With r2SCAN meta-GGA, we obtain for an In atom (neighbours O at 2.03, 2.15, 2.19 and 2.26 Å; H at 1.78 Å; nearest metal Zn at 3.00 Å; 1.78 Å from the defect) at an O vacancy with one H 2.5 Å away (charge 0; as H on metal; the missing O was bonded to 1 In, 1 Ga and 2 Zn; the metals nearest to the vacant site are Ga at 1.8 Å, Zn at 2.1 Å, In at 2.4 Å, Zn at 2.5 Å and Ga at 3.3 Å) in amorphous In-Ga-Zn-O (In:Ga:Zn = 1:1:4) (remark: not checked against measurements; a learned potential made the glass; this method's Ga and In couplings were 30 to 70% too small in two measured radicals; the isotropic part lacks core polarization; this form is never the stable one in HSE06) an isotropic ¹¹⁵In HFCC of -55.7 MHz, a smallest-magnitude eigenvalue of the In-115 hyperfine matrix of -48.8 MHz, a ¹¹⁵In A-tensor principal value (middle by absolute value) of -58.0 MHz and a ¹¹⁵In hyperfine coupling tensor principal component (largest in magnitude) of -60.4 MHz.